Simulation summary

Si(OEt)4 adsorbed on bare MgO(100), coverage 0.71 per nm², intact by ωB97M-V//r2SCAN+rVV10 (remark: not checked against measurements) → adsorption energy E_ads (negative = exothermic) -2.25 eV
RuOF3(a) → RuOF2(a) + F(a) on the Ru(0001) facet by harmonic transition-state theory on optB88-vdW//rev-vdW-DF2 (remark: the same calculation in rev-vdW-DF2 missed its lab check on barriers) → log₁₀ of the forward rate constant kf (s⁻¹) at 200 °C 8.7, log₁₀ of the forward rate constant kf (s⁻¹) at 300 °C 9.4, log₁₀ of the forward rate constant kf (s⁻¹) at 400 °C 9.8, log₁₀(k_−1/s⁻¹), reverse step, per site with θ = 1 for each reacting adsorbate, T = 300 °C 7.2
amorphous form of Ga2O3, Ga atom (bonded to 4 O at 1.82 to 1.94 Å), defect-free, quenched sample 1 by r²SCAN (remark: such values missed their lab check; a learned potential made the glass) → ⁷¹Ga quadrupolar coupling constant C_Q 16.2 MHz, quadrupole asymmetry parameter η 0.18
diamond (carbon), substitutional Al atom, charge +1, spin 1, about C3v symmetry, nucleus: C with 3 C at 1.51 Å and 1 Al at 1.76 Å, 2.93 Å from the atom with the most spin by DD-PBE0 on HSE06 geometries (remark: probably depends on the cell's size) → isotropic ¹³C hyperfine coupling constant -2.52 MHz, axial component b of the carbon-13 hyperfine tensor (A∥ = a + 2b) -0.32 MHz, net spin within the atom's Voronoi cell 0.007 electrons
monoclinic hafnium dioxide, substitutional Ag on the Hf site, in its lowest form at each charge by r²SCAN (remark: the supercell may bias an open shell's anisotropy; not checked against measurements) → minimum principal component of the elastic dipole tensor, charge state -2, Fermi level at the valence band maximum (positive for expansion) 4.5 eV, P2 (principal elastic dipole components ordered P1 ≤ P2 ≤ P3, positive = expansive), q = -2, EF = E_VBM 10.3 eV, largest principal elastic dipole component, q = -2, Fermi level referenced to and set at the VBM (positive sign for lattice dilation) 16.3 eV
Cu_2 cluster on α-cristobalite SiO2(101) (2.4 OSiMe3/nm², 2.4 OH/nm²), lowest form found, unreacted with the surface by HSE06+D3(BJ)//r2SCAN+rVV10 (remark: the same calculation in r2SCAN+rVV10 missed its lab check; an atom lies within the surface; may include a change of the surface itself) → −E_form per atom of the adsorbed cluster, relative to isolated adatoms (positive = stable) 1.12 eV, binding energy of one atom to the rest of the adsorbed cluster, relative to an isolated adatom (positive if bound) 2.23 eV
amorphous InGaZnO_x (In/Ga/Zn molar ratio 1/2/1), O atom (bonded to 2 In, 1 Ga and 1 Zn; 2.76 Å from the defect) at interstitial H (charge -1; as H on metal; nearest metals Zn at 1.7 Å, Ga at 1.9 Å, Zn at 2.6 Å, Ga at 2.9 Å and In at 3.0 Å) by r²SCAN (remark: such values missed their lab check; a learned potential made the glass; usually not the lowest form at this charge; includes a lasting rearrangement of the glass) → ¹⁷O quadrupolar coupling constant C_Q -2.12 MHz, quadrupole asymmetry parameter η 0.76
monoclinic hafnium zirconate (HfZrO4) [Pc, #7], O vacancy, on the O site with 2 Hf + 2 Zr neighbours at a mean 2.19 Å, net spin 1 μB at charge +1 and 0 μB at charge 0, in a metastable form at charge +1 by r2SCAN + one-dimensional multiphonon theory with HSE06 coupling (remark: other routes probably dominate; such values missed their lab check badly, and real capture can be far faster) → electron capture cross section by direct multiphonon emission at 300 K for the defect in charge state +1 4.1e-15 cm²
reaction C2H4* → 2 CH2* on Al-terminated γ-TiAl(110) by rev-vdW-DF2 → TS bond distance of the cleaving C–C bond 2.03 Å, magnitude of the TS imaginary frequency with the slab atoms held fixed 544 cm-1, transition-state net Bader charge of the adsorbate -1.86 e, ZPE correction to Ea,fwd -0.06 eV
cyclo[CH2CH2CH2CHCH] adsorbed on Ni(111) by rev-vdW-DF2 → closest C(ads)–Ni(surf) contact 2.02 Å, max. C-C bond length (adsorbate) 1.54 Å
surface decomposition of TaCl2* to TaCl* + Cl* on the Al termination of Al3Ta(110) by harmonic transition-state theory on RPBE//rev-vdW-DF2 → log₁₀ of the forward rate constant kf (s⁻¹) at 200 °C 5.5, log₁₀ of the forward rate constant kf (s⁻¹) at 300 °C 6.7, log₁₀ of the forward rate constant kf (s⁻¹) at 400 °C 7.5, log₁₀(k_−1/s⁻¹), reverse step, per site with θ = 1 for each reacting adsorbate, T = 300 °C 9.1
O-covered TiN(111) (1 ML O in the sites the next N layer would occupy), 1/3 of the O carrying H, reaction O-H* + MoOCl4 → O-MoCl4(OH)*, 0.93 nm² cell by optB88-vdW//r2SCAN+rVV10 (remark: r2SCAN+rVV10 missed its lab check on barriers) → ETS − E(separated reactants) -1.31 eV
AlCl3 adsorbed on Al-terminated RuAl(100) precovered with 3.1 (Cp) per nm², 1.61 nm² cell by r2SCAN+rVV10//rev-vdW-DF2 (remark: the same calculation in rev-vdW-DF2 missed its lab check on clean surfaces; an adsorbed state may be short-lived; the clean surface's cell may differ in width; it binds differently on the clean surface) → E_ads − E_ads(clean surface), positive if weaker 1.26 eV
amorphous InGaZnO_x (In/Ga/Zn molar ratio 1/3/6), Zn atom (bonded to 4 O at 1.91 to 2.05 Å) (the lower in coupling of 2 such), defect-free, quenched sample 4 by r²SCAN (remark: such values missed their lab check; a learned potential made the glass) → ⁶⁷Zn quadrupole coupling C_Q (eQV_zz/h) 12.7 MHz, quadrupole asymmetry parameter η 0.75
gaseous Al(SiH3), name: (silyl)aluminium by CCSD(T)//ωB97X-D3(BJ) (remark: not checked against measurements) → VIE 7.70 eV, AIE 7.46 eV, VEA 0.62 eV, adiabatic electron affinity Eea 0.70 eV, anion VDE 0.75 eV
amorphous InGaZnO_x (In/Ga/Zn molar ratio 2/1/2), O atom (neighbours In at 2.07 Å (which has 5 O), Zn at 2.08 Å (4 O), In at 2.17 Å (5 O); 2.79 Å from the defect) at an O vacancy holding one H (charge +1; as H on metal; the missing O was bonded to 3 In and 1 Ga; nearest metals Ga at 1.9 Å, In at 2.2 Å, In at 2.4 Å, In at 2.5 Å and Ga at 3.4 Å) by LAK on r2SCAN geometries (remark: such values missed their lab check; a learned potential made the glass) → ¹⁷O quadrupolar coupling constant C_Q 5.45 MHz, quadrupole asymmetry parameter η 0.33
Si dangling bond (backed by two O and one Si) with added F near the interface of SiO2 on Si(110), 1.4 Å into the amorphous SiO2 from interface 1 by HISS (remark: one site in one model; the site was built around H, so may be tight; a lower structure may be missing; not checked against measurements) → Eb(F) at constant q = 0 (vs. free F atom, Eb > 0 means bound) 6.69 eV, binding energy referenced to a single F atom in vacuum (p-type limit with EF at the Si VBM, positive for exothermic binding) 5.92 eV, binding energy relative to an isolated F atom with the Fermi level at Si midgap (positive = bound) 6.62 eV, binding energy relative to an isolated F atom with the Fermi level at the Si conduction band minimum (positive = bound) 6.69 eV
2L-WS2 on 1L-MoS2 (AbA CaC AcA stacking, lettered from the bottom), sites lettered from the bottom, anions in capitals, strained to a common lattice by optB86b-vdW (remark: not checked against measurements) → VBM relative to the vacuum level above -5.418 eV, conduction band edge with respect to the vacuum level above the slab -4.288 eV
SiH2OH adsorbed on the Si-terminated (112) surface of tetragonal WSi2 by RPBE//rev-vdW-DF2 (remark: the same calculation in rev-vdW-DF2 missed its lab check; some starts fell apart, so it may be short-lived) → E_form (ref. H2O(g), SiH4(g), H2(g)) -0.92 eV
amorphous InGaZnO4 (cooled at 3 K/ps), O atom (bonded to 2 In and 1 Ga; 3.55 Å from the defect) at interstitial H (charge +1; as a hydroxyl; nearest metals Zn at 2.4 Å, In at 2.6 Å, In at 2.7 Å, In at 2.8 Å and In at 2.8 Å) by LAK on r2SCAN geometries (remark: such values missed their lab check; a learned potential made the glass) → ¹⁷O quadrupolar coupling constant C_Q 5.58 MHz
β-Si3N4(0001) with 6.0 OH/nm² and 6.0 NH/nm², reaction O-H* + Ru(EtCp)(NC4H4) → O-Ru(EtCp)* + pyrrole (Ru(EtCp)(NC4H4) = (ethylcyclopentadienyl)(pyrrolyl)ruthenium), 1.50 nm² cell by r2SCAN+rVV10 (remark: the slab has a lower form) → lower limit of the transition-state imaginary frequency 85 cm-1, zero-point energy of the transition state less that of the separated reactants 0.03 eV
gaseous Zr(SiCl3)(NMe2)3 by PBE0-D3(BJ) → d(Zr-Si), centre to ligand 2.754 Å, d(Zr-N), centre to ligand 2.017 Å, IAO atomic charge at the Zr center 1.17 e, Bader partial charge on the Zr centre 2.21 e
one Ca atom on freestanding single-layer graphene hosting a DV(555-777) defect by HSE06+rVV10 on r2SCAN+rVV10 geometries (remark: not checked against measurements) → cross-layer diffusion barrier starting at the landing site 8.85 eV
β-carborundum, substitutional Mo on the Si site, charge +2, no free-carrier scattering, 1e20 defects/cm³ by HSE06 (partly with r2SCAN force constants) + T-matrix and Boltzmann transport (remark: the same calculation in r2SCAN missed its lab check on dopants that give free carriers; from a small supercell, whose images affect the defect strongly) → average phonon-defect scattering rate at 2 THz due to the mass difference only 0.47 ns⁻¹, average phonon-defect scattering rate at 3 THz due to the mass difference only 3.3 ns⁻¹, average phonon-defect scattering rate at 4 THz due to the mass difference only 19 ns⁻¹, average phonon-defect scattering rate at 6 THz due to the mass difference only 320 ns⁻¹, average phonon-defect scattering rate at 8 THz due to the mass difference only 96 ns⁻¹, average phonon-defect scattering rate at 12 THz due to the mass difference only 56 ns⁻¹